Q: What does r²SCAN give for a near-interface O vacancy with 2 incorporated H atoms in an amorphous Al2O3/bixbyite In2O3(001) stack (in the amorphous Al2O3, 5.2 Å away from interface 1) (remark: one site in one model; a nearby site is lower; a lower state of another sort isn't counted; a lower structure may be missing; not checked against measurements)?
A: The binding energy (positive if bound) relative to 2 separate atoms of interstitial H 4.9 Å into the amorphous Al2O3 (Fermi level at the CBM of bixbyite In2O3) is 1.41 eV.